Calculated properties

| Formula | Space group | Functional | Formation energy [eV/atom] |
|---|---|---|---|
| orthorhombic Nb-Mo-Co-Al compound NbMoCo₃Al₃ | Pmm2, No. 25 | SevenNet-0 (machine-learned potential) | -0.3 |
| AgRuNi2C | P4/mmm | HSE06 | 0.3 |